Q: What does MGGAC give for Ir3MnV2 (P4/mmm)?
A: The DOS within ~0.4 eV of E_F is 0.818 states/eV per atom, the degree of spin polarisation around E_F is 46.73 % and the max. atomic spin moment m_s is 3.888 μB.

Q: What does HSE06 give for NNiSi2SrZn (F222)?
A: The DOS within ~0.4 eV of E_F is 0.267 states/eV per atom, the ω_max(Γ) of the simulation cell is 989.4 cm-1 and the mixing enthalpy with respect to I4/mmm SrNi2Si2N and I4/mmm SrZn2Si2N is 33.09 meV per atom.

Task: estimate the PBEsol result for AlV4W (P4/mmm).
Answer: DOS within ~0.4 eV of E_F 0.959 states/eV per atom and ω_max(Γ) of the simulation cell 366.2 cm-1

Task: estimate the vdW-DF-cx result for As4Ca3Cu2Sn2 (P-3m1).
Answer: DOS within ~0.4 eV of E_F 0.130 states/eV per atom